cubic Y$_{12}$Ni$_{6}$Ga [#204] was studied in r2SCAN, where its states at the Fermi level equals 0.90 per eV per atom.
Within r2SCAN shifted to the HSE06 gap, orthorhombic Na$_{2}$SnGeO$_{4}$ [#31] is found to have a refractive index at long wavelengths of 1.90, an electronic permittivity of 3.62, a refractive index at 589 nm of 1.98, a birefringence at long wavelengths of 0.149, a birefringence at 589 nm of 0.185 and a Abbe number of 16.